DFT results

an extra Ni atom in amorphous HfAl2O5 (charge +2, Fermi level at mid-gap, mean over cells' lowest sites) was studied in PBEsol on r2SCAN geometries (remark: not checked against measurements; a learned potential made the glass; the glass settled further in some cells), where its solution energy relative to bulk Ni equals 1.93 eV and its E_sol vs. isolated Ni atom equals -3.53 eV.

Within r²SCAN, Ru replacing C (Ru_C) in hafnium(IV) carbide (space group Fm-3m) (chemical potentials bounded by the elemental phases or spontaneous vacancy formation, competing compounds not considered) (remark: not checked against measurements) is found to have a solution energy of Ru under Hf-rich conditions, relative to bulk Ru of 5.53 eV and a solution energy of Ru under C-rich conditions, relative to bulk Ru of 6.98 eV.

Within RPBE on rescaled r2SCAN geometries, Cl trapped at a vacancy of Rh in RhSi (space group Pnma) (Cl next to 4 Si and 1 Rh, including the vacancy's formation, Cl taken from HCl with release of H2, removed Rh referred to the pure element) (remark: not checked against measurements) is found to have a dissolution energy neglecting zero-point vibrations of 5.15 eV and an energy of solution corrected for zero-point vibrations using r2SCAN frequencies of 5.15 eV.

Mn replacing Nb (Mn_Nb) in niobium subnitride (space group P-31m) was studied in PBEsol on r2SCAN geometries (remark: not checked against measurements), where its solution energy of Mn relative to bulk Mn and bulk Nb equals 1.80 eV.

Within PBEsol on r2SCAN geometries, an extra La atom in hydrogenated amorphous silicon carbonitride (SiCN:H) with 21% H (charge +3, Fermi level at mid-gap, mean over cells' lowest sites) (remark: not checked against measurements; the glass is a bond-switching model; the guest binds to a flaw of the glass in some cells; the glass settled further in some cells) is found to have a solution energy relative to bulk La of -0.57 eV and an E_sol vs. isolated La atom of -5.32 eV.

Within PBEsol on r2SCAN geometries, Zr on Nb's site in NbSi2 (space group P6222) (remark: not checked against measurements) is found to have a solution energy of Zr relative to bulk Zr and bulk Nb of 0.09 eV.

Within HSE06 on r2SCAN geometries, interstitially incorporated Rh in amorphous GeSe2 (in charge state +1, E_F = (E_VBM + E_CBM)/2, averaged over the most favourable site per cell) (remark: not checked against measurements; a learned potential made the glass; the guest binds to a flaw of the glass in some cells) is found to have an E_sol vs. isolated Rh atom of -5.54 eV.

Within PBEsol on r2SCAN geometries, Zr on Ta's site in TaSi2 (space group P6222) (rich limits set by the pure elements or spontaneous vacancies, ignoring other compounds) (remark: not checked against measurements) is found to have a solution energy of Zr under Ta-rich conditions, relative to bulk Zr of -0.20 eV and a solution energy of Zr under Si-rich conditions, relative to bulk Zr of -1.94 eV.